DFT results

[PET-OMat-S (machine-learned potential)] GaAl2P2Sb (space group P3m1, No. 156), uniaxial [0001] strain of +2%: volume per atom = 23.8 A^3/atom